First-principles data

Crystal & Symmetry & System & Theory & Remark & Result \\
\hline
wurtzite BeO & P6$_{3}$mc & Hf$_{i}$ diffusion, path: the lowest for long-range travel within one plane, charge +2 & r2SCAN & a rival form or path lies close; a doubtful electronic state; not checked against measurements & migration barrier at a hydrostatic volumetric strain of -1.5% 2.328 eV; migration barrier at a hydrostatic volumetric strain of +1.5% 2.149 eV; E$_{m}$ at +2% biaxial (001) in-plane strain 1.817 eV; diffusion barrier for the most favourable orientation under uniaxial [100] loading, strain -1% 2.192 eV; diffusion barrier for the most favourable orientation under uniaxial [100] loading, strain +1% 2.068 eV \\
cubic Sc$_{2}$O$_{3}$ & Ia-3 & vacancy-assisted diffusion of substitutional Zn on Sc sites, path: the lowest for long-range travel, charge -4 & r2SCAN & the pair may not be bound; a rival form or path lies close; not checked against measurements & migration barrier at a hydrostatic volumetric strain of -1.5% 2.346 eV; migration barrier at a hydrostatic volumetric strain of +1.5% 2.305 eV; E$_{m}$ at -2% biaxial (001) in-plane strain, most favourable orientation 2.151 eV; E$_{m}$ at +2% biaxial (001) in-plane strain, most favourable orientation 2.077 eV; diffusion barrier for the most favourable orientation under uniaxial [110] loading, strain -1% 2.298 eV; diffusion barrier for the most favourable orientation under uniaxial [110] loading, strain +1% 2.272 eV \\